First-principles data

We ran SCAN on ZrTiO₄ (space group Pc) (-3.6% (010) biaxial strain) and found that its mean electron mass is 2.38 m_e.

When CaNb₂O₆ (space group P4₂/mnm) (-3.6% biaxial strain in (001), no Poisson relaxation) is calculated with GGA-PBEsol, the mean electron mass is 1.18 m_e.

We ran GFN1-xTB (tight binding) on Cu₃AgBr₄ (space group P4̄3m) and found that its mean electron mass is 0.43 m_e.

We ran r2SCAN meta-GGA on inverse spinel MgGa₂O₄ (space group Imma) (uniaxial strain ε = -1.6% along [010]) and found that its mean electron mass is 0.28 m_e.

We ran r2SCAN meta-GGA on PbSi₉ (space group I4̄) (+5.4% shear, axes [110] and [001]) (remark: doubtful: the gap is so narrow that the bands may be inverted) and found that its mean electron mass is 0.31 m_e.

We ran GGA-PBE on Mg3Zn5O8 (space group Pm) and found that its mean electron mass is 0.25 m_e.

When ZrSnHf₂Si₄O₁₆ (space group Immm) (-3.6% (001) biaxial strain) is calculated with RPBE, the mean electron mass is 0.63 m_e.

When Cd₅PbS₆ (space group Cm) is calculated with r2SCAN meta-GGA, the mean electron mass is 0.31 m_e.

When Ce₂TiO₆ (space group P3̄m1) is calculated with optB88-vdW (remark: doubtful), the mean electron mass is 4.06 m_e.

We ran r2SCAN+rVV10 on Ge₄SSe₃ (space group Cm) and found that its mean electron mass is 0.25 m_e.

When Pb2HgS3 (space group P-3m1) is calculated with GGA-PBE (remark: doubtful: the gap is so narrow that the bands may be inverted), the mean electron mass is 0.17 m_e.

We ran GGA-PBE on TiSiO₄ (space group I4̄) (+1% (110) biaxial strain) (remark: doubtful: differences from other cells or methods may come from unequal k-meshes, smearings or other settings) and found that its mean electron mass is 4.12 m_e.